Compound & System & Theory & Remark & Energy of the initial state relative to the neutral site alone and a free H atom [eV] \\
\hline
regular Si-O bond near the a-La$_{2}$O$_{3}$/a-SiO$_{2}$ interface & 2.7 Å into the amorphous SiO2 from interface 1, total charge 0, reaction: Si-O + a free H atom → Si• + H-O & r2SCAN & one path at one site in one model; an end point may not be fully relaxed; may include a change elsewhere in the stack; the path dips below its start; not checked against measurements & 0.08 \\
oxygen vacancy near the a-SiO$_{2}$/a-InGaZnO$_{4}$ interface (model 2) & 5.4 Å into the amorphous SiO2 from interface 1, total charge 0, reaction: Si-Si + a free H atom → Si• + H-Si, or a bridge of H & HISS & one path at one site in one model; the start was held apart, and is no minimum; not checked against measurements & 0.18 \\